DFT results

Al6MoO12 (R-3) by HSE → calculated minimum direct energy gap 3.991 eV
stannite Cu2HgSnSe4 (I-42m), +2.4% biaxial strain in the (001) plane by HSE → calculated minimum direct energy gap 0.203 eV [measured: unstrained Cu2HgSnSe4 (stannite, I-42m): band gap = 0.17 eV (300 K, direct)]